Formula & Symmetry & Case & Method & Result \\
\hline
Ag-Al compound AgAl₃ & C2/c, #15 & on the lattice of CuAl3 & HSE06 & density of states within about 0.2 eV of the Fermi level 0.274 states/eV per atom \\
ordered Ba₀.₇₅Ca₀.₂₅Si₂ & R32, #155 & - & HSE06 & bulk modulus 60 GPa \\
CaZrPd2 & P4/mmm & - & SevenNet-l3i5 (machine-learned potential) & formation energy -0.66 eV/atom \\
stannite-type Cu₂HgSiTe₄ & - & +1.6% uniaxial strain along [100], other dimensions held & PBE0+SOC & calculated band gap 1.18 eV \\